compound & symmetry & method & result \\
\hline
Cs$_2$Zn$_3$Te$_4$ & Ibam, No. 72 & r²SCAN+rVV10 & 5p orbital population per Te atom (occupied states) 5.1; occupied Te 5p band centre relative to the VBM -1.71 eV \\
Ba2AuAl2 & C2/c & r2SCAN & 5p orbital population per Ba atom (occupied states) 6.0; centre of gravity of the occupied Ba 5p states with respect to the Fermi energy -14.22 eV; 5d orbital population per Au atom (occupied states) 9.7; centre of gravity of the occupied Au 5d states with respect to the Fermi energy -5.03 eV; 3p orbital population per Al atom (occupied states) 2.8; centre of gravity of the occupied Al 3p states with respect to the Fermi energy -2.12 eV \\
Mg$_2$Nb$_2$O$_7$ & P-1, No. 2 & r2SCAN & 4d orbital population per Nb atom (occupied states) 2.5; occupied Nb 4d band centre relative to the VBM -3.44 eV; 2p orbital population per O atom (occupied states) 5.0; occupied O 2p band centre relative to the VBM -2.09 eV \\
In$_4$Sb$_3$P & Pmm2, No. 25 & r²SCAN+rVV10 & 5s orbital population per In atom (occupied states) 1.1; centre of gravity of the occupied In 5s states with respect to the Fermi energy -6.17 eV; 5p orbital population per In atom (occupied states) 1.8; 5s orbital population per Sb atom (occupied states) 1.5; centre of gravity of the occupied Sb 5s states with respect to the Fermi energy -9.44 eV; 5p orbital population per Sb atom (occupied states) 3.5 \\
LaSc$_2$Cu$_6$ & P6/mmm, No. 191 & r2SCAN & 3d orbital population per Cu atom (occupied states) 9.7; centre of gravity of the occupied Cu 3d states with respect to the Fermi energy -3.22 eV \\
LaNiPt & P-6m2, No. 187 & r2SCAN & 5d orbital population per La atom (occupied states) 2.1; centre of gravity of the occupied La 5d states with respect to the Fermi energy -2.96 eV; 4f orbital population per La atom (occupied states) 0.2; centre of gravity of the occupied La 4f states with respect to the Fermi energy -2.37 eV; 3d orbital population per Ni atom (occupied states) 8.8; centre of gravity of the occupied Ni 3d states with respect to the Fermi energy -1.88 eV \\
C$_9$H$_9$Br$_2$CuN$_2$ & C2/m, No. 12 & r²SCAN+rVV10 & 2p orbital population per N atom (occupied states) 2.9; occupied N 2p band centre relative to the VBM -6.21 eV; 1s orbital population per H atom (occupied states) 0.6; occupied H 1s band centre relative to the VBM -7.13 eV; 3d orbital population per Cu atom (occupied states) 9.8; occupied Cu 3d band centre relative to the VBM -0.86 eV \\
La3MnWO6S3 & P63/m & r2SCAN & 5d orbital population per W atom (occupied states) 3.0; occupied W 5d band centre relative to the VBM -6.10 eV; 2p orbital population per O atom (occupied states) 4.8; occupied O 2p band centre relative to the VBM -4.00 eV; 3p orbital population per S atom (occupied states) 4.7; occupied S 3p band centre relative to the VBM -2.93 eV \\
ScMn$_5$Ga$_7$ & Imm2, No. 44 & r2SCAN & 3d orbital population per Sc atom (occupied states) 1.9; centre of gravity of the occupied Sc 3d states with respect to the Fermi energy -2.10 eV; 3d orbital population per Mn atom (occupied states) 5.7; centre of gravity of the occupied Mn 3d states with respect to the Fermi energy -2.89 eV; 4s orbital population per Ga atom (occupied states) 1.2; centre of gravity of the occupied Ga 4s states with respect to the Fermi energy -6.77 eV \\
HfTiNi$_2$ & P2$_1$/m, No. 11 & r2SCAN & 5d orbital population per Hf atom (occupied states) 3.2; centre of gravity of the occupied Hf 5d states with respect to the Fermi energy -2.44 eV; 3d orbital population per Ti atom (occupied states) 2.9; centre of gravity of the occupied Ti 3d states with respect to the Fermi energy -2.08 eV; 3d orbital population per Ni atom (occupied states) 8.8; centre of gravity of the occupied Ni 3d states with respect to the Fermi energy -2.51 eV \\
CaNiAs & P-6m2 & r2SCAN & 3d orbital population per Ni atom (occupied states) 9.0; centre of gravity of the occupied Ni 3d states with respect to the Fermi energy -1.59 eV; 4s orbital population per As atom (occupied states) 1.7; centre of gravity of the occupied As 4s states with respect to the Fermi energy -11.21 eV; 4p orbital population per As atom (occupied states) 4.4; centre of gravity of the occupied As 4p states with respect to the Fermi energy -3.22 eV \\
AgBi$_3$O$_6$ & P2/m, No. 10 & r2SCAN & 2p orbital population per O atom (occupied states) 5.0; occupied O 2p band centre relative to the VBM -2.72 eV \\